Task: estimate the r²SCAN+rVV10 result for Ti₅Ni₃ [R3̄m, no. 166] (remark: the magnetic order is undecided).
Answer: net magnetic moment 0.20 μB/atom

Task: estimate the r²SCAN+U result for K₃FeAs₂O₆ [P3̄m1, no. 164].
Answer: formation energy -1.74 eV/atom

Q: What does r²SCAN+U give for TiV₂O₆ [Cm, no. 8]?
A: The net magnetic moment is 0.00 μB/atom.

Task: estimate the r2SCAN result for CaSb₄Te₇ [P3̄m1, no. 164].
Answer: net magnetic moment 0.00 μB/atom